Calculated properties

Compound & Symmetry & Case & Theory & Cauchy shear stress at 21% shear strain [GPa] & Cauchy shear stress at 24.5% shear strain [GPa] & Cauchy shear stress at 25.4% shear strain [GPa] \\
\hline
SiC & P63mc & 6H polytype, in shear on (0001) along [1-100], other stresses relaxed & DFT (PBEsol) & 26.3 & 27.4 & 27.3 \\